{"formula": "junction between In₀.₅Al₀.₀₆₂₅Ga₀.₄₃₇₅As and InAlAs (In content 25%), (001) orientation, at the in-plane lattice constant of InP", "xc": "HSE06 + spin-orbit coupling", "electron barrier from the first layer into the second [eV]": 0.735, "hole barrier from the first layer into the second [eV]": 0.276, "calculated first layer's gap [eV]": 0.742, "calculated second layer's gap [eV]": 1.75}
{"formula": "Rh(111) on ZnWO4(010) (wolframite structure)", "xc": "r²SCAN+rVV10 with HSE06 band edges", "electron barrier [eV]": 0.829}
{"formula": "cubic CdSe(110)/orthorhombic LaOS(201) stack", "xc": "r²SCAN+rVV10", "work of separation [J/m²]": 0.658, "shortest distance across [Å]": 2.16, "interface dipole [eV]": 0.884}
{"formula": "Ta3Re3Co2B", "sg": "P-62m", "case": "(20-21) surface", "xc": "r²SCAN", "surface energy [J/m2]": 3.19}
{"formula": "cubic Mg₂Ge(110)/rhombohedral RbLaO₂(10-14) stack", "xc": "r²SCAN+rVV10", "work of separation [J/m²]": 0.839, "shortest distance across [Å]": 1.95, "interface dipole [eV]": 2.74}
{"formula": "P63mc CdBr2(0001) [4H polytype] on P-421m BaS3(101)", "xc": "r²SCAN+rVV10", "work of separation [J/m²]": 0.237, "shortest distance across [Å]": 3.32, "interface dipole [eV]": -0.185}
{"formula": "Fm-3m ScSe(100) on P63/mmc BN(0001)", "xc": "r²SCAN+rVV10 with HSE06 band edges", "remark": "this method failed a lab check: a barrier's change between two metals on one substrate", "electron barrier [eV]": 1.64, "hole barrier [eV]": 3.87}
{"formula": "face-centered cubic Ag(100)/4H-CdBr₂(0001) [4H polytype] stack", "xc": "r²SCAN+rVV10", "remark": "this method failed a lab check: work of separation", "work of separation [J/m²]": 0.363}